Computed values

formula & space group & system & method & result \\
\hline
NiSrTeO6 & P312, No. 149 & (0001) in-plane biaxial strain of +2.4% & r²SCAN+rVV10 & calculated smallest direct gap 1.593 eV \\
Ga3P2As & Pmn21, No. 31 & - & HSE06 hybrid DFT & calculated smallest direct gap 2.063 eV \\
SrO2 & Cmcm & +1.5% uniaxial strain along [001] & GW (G0W0 from HSE06) & calculated smallest direct gap 6.248 eV \\
SnHgCuNaSe4 & I-4, No. 82 & (110) in-plane biaxial strain of +1.2% & HSE06 hybrid DFT & calculated smallest direct gap 0.901 eV; E(ε) − E(0) 1.438 meV/atom; avg. in-plane stress (+ = tension) 0.841 GPa \\